Simulation summary

Rh<sub>5</sub>GaS<sub>8</sub> (space group F222) was studied in rev-vdW-DF2, where its density of states within about 0.4 eV of the Fermi level equals 0.548 states/eV per atom.